Calculated properties

Crystal & Theory & Remark & Calculated lower sheet's gap [eV] & Calculated upper sheet's gap [eV] \\
\hline
Sb₂Te₂Se/InSe bilayer & HSE06 with r²SCAN's spin-orbit shift & - & 2.388 & 0.762 \\
ZrNI/ZrSSe bilayer & HSE06 with r²SCAN's spin-orbit shift & - & 1.376 & 1.168 \\
HfSe₃/PtO₂ bilayer & HSE06 with r²SCAN's spin-orbit shift & - & 3.429 & 1.053 \\
WSSe/TeO₂ bilayer & HSE06 with r²SCAN's spin-orbit shift & - & 3.665 & 1.904 \\
PtSTe on MoSSe & HSE06 with r²SCAN's spin-orbit shift & - & 1.938 & 1.230 \\
phosphorene/MoSi₂N₄ bilayer & HSE06 with r²SCAN's spin-orbit shift & - & 2.396 & 1.554 \\
PtSSe on ZrS2 & HSE06 with r²SCAN's spin-orbit shift & - & 1.981 & 2.111 \\
Sb₂Te₃/ZrNCl bilayer & HSE06 with r²SCAN's spin-orbit shift & - & 2.881 & 0.718 \\
WTeS on MoSSe & HSE06 with r²SCAN's spin-orbit shift & - & 1.938 & 1.649 \\
HfNCl on In2Se3-tet & HSE06 with r²SCAN's spin-orbit shift & - & 1.504 & 3.373 \\
TiNBr/arsenene bilayer & HSE06 with r²SCAN's spin-orbit shift & unreliable, as it has next to no gap & 2.117 & 1.597 \\
WTeSe/HfNBr bilayer & HSE06 with r²SCAN's spin-orbit shift & - & 2.972 & 1.493 \\
Cu2WS4 on WTe2 & HSE06 with r²SCAN's spin-orbit shift & - & 1.139 & 2.485 \\
GaTe on SnS2 & HSE06 with r²SCAN's spin-orbit shift & - & 2.457 & 2.105 \\
MoSSe/WS₂ bilayer & HSE06 with r²SCAN's spin-orbit shift & - & 2.044 & 1.938 \\
MoTeSe on CdPSe3 & HSE06 with r²SCAN's spin-orbit shift & - & 2.368 & 1.592 \\